Calculated properties

DFT (LDA) run on orthorhombic AlGa2NP2 (space group Imm2, #44), neutral vacancy on the nitrogen sublattice, simulation box of 30 atoms finished: calculated gap between filled and empty levels = 0.000 eV
DFT-PBEsol run on In4P3Sb (space group I-42m) finished: calculated gap between filled and empty levels = 0.165 eV
DFT (LDA) run on rock-salt scandium nitride, titanium on the scandium site, doped with 3.7% titanium finished: calculated gap between filled and empty levels = 0.000 eV
DFT-HSE06 run on CdGeNAs (space group P3m1), neutral Ge vacancy, 36-atom cell finished: calculated gap between filled and empty levels = 0.000 eV, net spin moment of the cell = 2 μB, largest spin moment on one atom = 0.698 μB
PBE+D3(BJ) run on tetragonal GaInN2 (space group P-4m2, #115), neutral vacancy on the indium sublattice, simulation box of 32 atoms finished: calculated gap between filled and empty levels = 0.157 eV
DFT-PBEsol run on tetragonal AsIn2P (space group I-42d, #122) finished: calculated gap between filled and empty levels = 0.078 eV
PBEsol+D3(BJ) run on In7AlP2As6 (space group Pm), Ge substituting for As (site 6 of 6), 16.7% Ge finished: calculated gap between filled and empty levels = 0.000 eV
r2SCAN0 run on monoclinic potassium lutetium sulfide (KLuS2) (space group C2/m, #12), bismuth on the sulfur site, 1-in-18 doping, with -1.5% equibiaxial strain parallel to (10-10) finished: calculated gap between filled and empty levels = 1.625 eV, net spin moment of the cell = 1 μB, largest spin moment on one atom = 0.331 μB
DFT-PBEsol run on hexagonal lithium bismuthide (Li3Bi) (space group P6_3/mmc, #194), neutral vacancy on the lithium sublattice (11-fold site), simulation box of 24 atoms finished: calculated gap between filled and empty levels = 0.000 eV
DFT-PBEsol run on orthorhombic AlGa2InSb4 (space group Pmm2, #25), neutral indium on the gallium site (site 2 of 2), simulation box of 32 atoms finished: calculated gap between filled and empty levels = 0.172 eV
DFT-PBEsol run on Mg3Sb2 (space group C2/m), neutral Sb interstitial, under -2% of biaxial strain in the (10-10) plane, 30-atom cell finished: calculated gap between filled and empty levels = 0.000 eV
DFT-PBE run on trigonal MoS2Te2W (space group P3m1, #156), tantalum on the tungsten site, sublattice concentration 1/4 finished: calculated gap between filled and empty levels = 0.000 eV